Simulation summary

Calculations on the (11-20) surface of Zr4SnC2Sb (P-6m2) (5.1 Å film) with LDA (remark: doubtful: it includes the strain energy of another functional's geometry) yield a surface formation energy of 2.08 J m⁻².
Calculations on Ge at the N position (GeN) in rhombohedral β-CuCNS (1 out of 13) with r2SCAN+rVV10 (remark: doubtful: it includes the strain energy of another functional's geometry) yield a substitution energy of 3.67 eV.
With HSE06, we obtain for a (010)-oriented surface of orthorhombic Ga (Cmcm, #63) (d_slab = 16.0 Å) a workfunction of 4.40 eV. Measurements on Ga (Cmce) find a work function of 4.32 eV (polycrystal, photoelectric effect).
Calculations on monoclinic RuIr₃Pt₂Ni₂Si₈ (Cm, #8) with r²SCAN yield an E_form of -0.53 eV/atom.
With GGA-PBEsol, we obtain for Al substituting for Sn in Mg2SnZnO4 (Pm) (1 in 4) a substitution energy of -3.59 eV.
Calculations on monoclinic Cs₄PtO₄ (C2/m, #12) with r²SCAN yield a lattice parameter along the a axis of 10.29 Å, a b-axis length of 6.695 Å, a lattice parameter c of 6.678 Å, a crystal density of 5.998 g/cm³, an avg. NN distance r_NN of 2.383 Å and an angle between the a and c axes of the conventional cell of 107.8 degrees.
With HSE06, we obtain for a (110) slab of NiFe (slab thickness ca. 10 Å, Miller indices {110} referred to the underlying cubic lattice) a theoretical band gap of 0.00 eV.
With r2SCAN+D3(BJ), we obtain for As at the Se position (AsSe) (site 6 of 6) in trigonal HfTiSSe₃ (P3m1, #156) (1 out of 18) a density of states N(E) averaged over approximately E_F ± 0.4 eV of 0.298 states/eV per atom.
With PET-OMat-S (machine-learned potential), we obtain for the neutral Ni vacancy (VNi) in orthorhombic Pt₂NiCu₅ (Pbam, #55) (vs. pure elements, 32 atoms/cell) an E_f of 0.98 eV.
With LDA, we obtain for the neutral C interstitial (Cᵢ) in tetragonal Hf₂Pd₉Bi (P4/mmm, #123) (calculated in a cell of 24 atoms) a density of states N(E) averaged over approximately E_F ± 0.4 eV of 0.425 states/eV per atom.
Calculations on a (110)-oriented surface of tetragonal NbMoN (P4/nmm, #129) (d_slab = 8.7 Å) with HSE06 yield a theoretical band gap of 0.00 eV.
Calculations on a (110)-oriented surface of tetragonal NaGaO₂ (I4̄2d, #122) (d_slab = 3.7 Å) with LDA yield an electron affinity χ of 2.44 eV.